Simulation summary

1. 4H-SiC (P63mc), Si on C's site next to interstitial H, 4H polytype, charge 0, spin 1/2, on the hexagonal site of C, about Cs symmetry: r²SCAN on HSE06 geometries (remark: this charge is never the stable one) net spin on all the C atoms 0.23 electrons, net spin on all the H atoms 0.25 electrons, net spin on all the Si atoms 0.51 electrons